First-principles data

| Formula | Symmetry | System | Theory | RPBE-calculated fluorine adsorption energy ΔE_F* [eV] | NH₃ adsorption energy (RPBE) [eV] | F adsorption energy minus NH₃ adsorption energy (RPBE) [eV] |
|---|---|---|---|---|---|---|
| Pb₆YLa | #225 | (111) surface, slab: large | RPBE | -1.92 | -0.73 | -1.20 |